DFT results

Cu8In6Sn6Bi3Sb in Pm; HSE (remark: doubtful: it includes the strain energy of another functional's geometry); ΔE_mix vs. R3m Cu4In3Sn3Sb2 and R3m Cu4In3Sn3Bi2 -1.646 meV/atom